First-principles data

Task: estimate the DFT-PBEsol result for zinc solute at the Σ5 (310)[001] coincidence-site-lattice symmetric tilt boundary in bcc tungsten (solute concentration at the boundary of 1 atom/0.79 nm²) (remark: the same calculation in r2SCAN missed its lab check).
Answer: segregation energy from a substitutional site in bulk W (negative if bound) (most stable site) -0.55 eV